Computed values

SevenNet-l3i5 (machine-learned potential) gives Ba₄PBiO in I4mm an atomic volume of 36.5 Å³/atom.

r²SCAN gives Ti5Cu in Cmmm an atomic volume of 16.2 Å³/atom.